Calculated properties

- tetragonal TiPt8 (I4/mmm), neutral V_Ti, Ti-rich: r²SCAN ΔE_f 4.9 eV
- cubic InGa7Sb8 (F-43m), neutral V_Sb, site 16e at 0.87 0.87 0.87, Sb-rich: r²SCAN+rVV10 ΔE_f 2.4 eV